When C54 TiSi2 (Fddd) (with a the shortest axis and c the longest) is calculated with r²SCAN (remark: not checked against measurements), the squared Drude plasma frequency (ħω_p)² along a is 29.8 eV², the (ħω_p,b)² is 29.5 eV² and the (ħω_p,c)² is 25.8 eV².
When the reaction O-H* + MoF6 → O-MoF5* + HF at a full inhibitor layer of (dimethylamino)trimethylsilane (bound by SiMe3(NMe2) + H* → SiC3H9* + C2H7N; 2.7 per nm²), less one molecule per cell, on a-Al2O3 (7.2 OH/nm²) (supercell area 1.11 nm², p_gas = 10 Pa) is calculated with transition-state theory on HSE06-D3(BJ)//r2SCAN+rVV10 (remark: not checked against measurements; one patch of a glass that a learned potential made; the slab has a lower form; with estimated vibrations), the Arrhenius activation energy of the reaction from the adsorbed state at 400 °C is 0.72 eV, the log k (base 10, k in s⁻¹) for the surface reaction from the adsorbed state at 400 °C is 7.9, the common logarithm of the rate coefficient for the reverse process (per second) at 400 °C is 2.7 and the log10 of the reactive sticking coefficient at 400 °C is -3.3.
When the reaction C5H9O2* → C5H9O* + O* at a full inhibitor layer of pivalic acid (bound by tBuCOOH → C5H9O2* + ½ H2; 3.8 per nm²) on bare Ru(0001) surface (1.57 nm² supercell) is calculated with RPBE//r2SCAN+rVV10 (remark: r2SCAN+rVV10 missed its lab check on layers' densities and losses), the activation energy is 1.26 eV.
We ran scalar-relativistic MP2 on an isolated system of one neutral carbon atom and one neutral iron atom (collision: head-on, energy: CM frame, electronic state: lowest found) (remark: not checked against measurements) and found that its internuclear separation at closest approach for E = 100 eV is 0.687 Å, its internuclear separation at closest approach for E = 300 eV is 0.520 Å, its internuclear separation at closest approach for E = 1000 eV is 0.3348 Å and its internuclear separation at closest approach for E = 3000 eV is 0.2075 Å.
We ran r2SCAN on r2SCAN+rVV10 geometries on a freestanding (110)-oriented nonpolar Pbcn ZrO2 thin film with a thickness of 4 cation layers (Miller indices referred to a 5.0 × 5.6 × 5.2 Å cell, 2 H2O adsorbed per 39 Å² surface cell on each side) (remark: not checked against measurements) and found that its relative energy of the parent bulk polymorph, referenced to bulk monoclinic P21/c is 125.9 meV per cation.
We ran HSE06 on r2SCAN geometries on a Zn atom (bonded to 4 O; 3.43 Å from the defect) at an O vacancy holding one H (charge +1; as H on metal; the missing O was bonded to 1 Ga and 3 Zn; nearest metals Ga at 1.9 Å, Zn at 2.1 Å, Zn at 2.7 Å, Zn at 3.3 Å and Zn at 3.4 Å) in low-density a-InGaZnO4 (ρ = 5.53 g/cm³) (remark: such values missed their lab check; a learned potential made the glass; the sign means little, as η is near 1) and found that its ⁶⁷Zn quadrupole coupling C_Q (eQV_zz/h) is -26.6 MHz.
We ran r2SCAN+rVV10 on a free-standing (111) slab of polar orthorhombic (Pca21) HfO2 with 8 cation layers (c-axis polarization, per 45 Å² cell: 1 extra OH⁻ on the positive side, 1 extra H⁺ on the negative side) (remark: not checked against measurements) and found that its effective coordination number in cation layer 7, counted from the positively polarized surface is 6.8 and its effective coordination number in cation layer 8, counted from the positively polarized surface is 5.9.
We ran LDA on GaN (wurtzite), Zn content 8.33% and Si content 8.33% of cation sites ((0001) monodomain film, in-plane biaxial strain -2%, a single quasi-random Ga40Zn4Si4N48 configuration) (remark: not checked against measurements) and found that its elastic stiffness C11 is 395 GPa, its elastic stiffness C12 is 169 GPa, its elastic stiffness C13 is 113 GPa, its elastic stiffness C33 is 446 GPa and its elastic stiffness C44 is 91 GPa.